Computed values

formula	space group	system	method	frequency below which heat is carried in 100 nm grains (50%) [cm-1]	frequency below which heat is carried in 100 nm grains (90%) [cm-1]
cristobalite-type BPO4	I-4	at 600 K	r2SCAN	169	379